Computed values

Formula; Space group; Case; Method; Result
In₅AlP₆; P4̄m2; -; PET-OMAD-S (machine-learned potential); lowest Γ-point phonon frequency excluding acoustic modes (imaginary reported as negative) 48.07 cm⁻¹
TiAgCoAl; Pmmm; -; PET-OMat-S (machine-learned potential); lowest Γ-point phonon frequency excluding acoustic modes (imaginary reported as negative) 82.47 cm⁻¹
fluorite-type CoSi2; Fm-3m; -; SCAN; lowest Γ-point phonon frequency excluding acoustic modes (imaginary reported as negative) 324.0 cm⁻¹
ZnHfP₂; R3m; -; GGA-PBE; "lowest Γ-point phonon frequency excluding acoustic modes (imaginary reported as negative) 46.37 cm⁻¹; average electronic part of the relative permittivity 11.93; long-wavelength refractive index n∞ averaged over polarisation directions 3.453"
ScAlO3; R3c; -; GGA-PBE; lowest Γ-point phonon frequency excluding acoustic modes (imaginary reported as negative) 227.3 cm⁻¹
Ge₃As₄; P31c; -; SevenNet-l3i5 (machine-learned potential); lowest Γ-point phonon frequency excluding acoustic modes (imaginary reported as negative) 36.87 cm⁻¹
Al₂SeS; P6̄m2; -; PBE+D3(BJ); "lowest Γ-point phonon frequency excluding acoustic modes (imaginary reported as negative) 24.62 cm⁻¹; average electronic part of the relative permittivity 6.416"
PbZnTe₂; I4/mcm; -; PET-MAD-S 1.6 (machine-learned potential); lowest Γ-point phonon frequency excluding acoustic modes (imaginary reported as negative) -55.18 cm⁻¹
Sb₂S₂Te; I4/mmm; under 2 GPa pressure; GGA-PBEsol; lowest Γ-point phonon frequency excluding acoustic modes (imaginary reported as negative) -53.90 cm⁻¹
MgSnN2; R3m; -; PBE+D3(BJ); lowest Γ-point phonon frequency excluding acoustic modes (imaginary reported as negative) 109.0 cm⁻¹
Li₂PbSn; P4/mmm; ε_[110] = -1.5%, uniaxial; GGA-PBE; lowest Γ-point phonon frequency excluding acoustic modes (imaginary reported as negative) 19.50 cm⁻¹
InBN₂; R3m; -; GGA-PBE; lowest Γ-point phonon frequency excluding acoustic modes (imaginary reported as negative) 143.2 cm⁻¹
SbTe₄; P4/mcc; -; GGA-PBE; lowest Γ-point phonon frequency excluding acoustic modes (imaginary reported as negative) -27.39 cm⁻¹
GeCuPF; P4/mmm; -; GGA-PBEsol; lowest Γ-point phonon frequency excluding acoustic modes (imaginary reported as negative) -105.6 cm⁻¹
zinc-blende InAs; F-43m; +1.5% uniaxial strain along [111]; PET-OMat-S+D3(BJ) (machine-learned potential); lowest Γ-point phonon frequency excluding acoustic modes (imaginary reported as negative) 205.1 cm⁻¹
Al₂AsBi; P3m1; fixed Al₂AsSb cell; PET-OMat-S (machine-learned potential); lowest Γ-point phonon frequency excluding acoustic modes (imaginary reported as negative) 42.70 cm⁻¹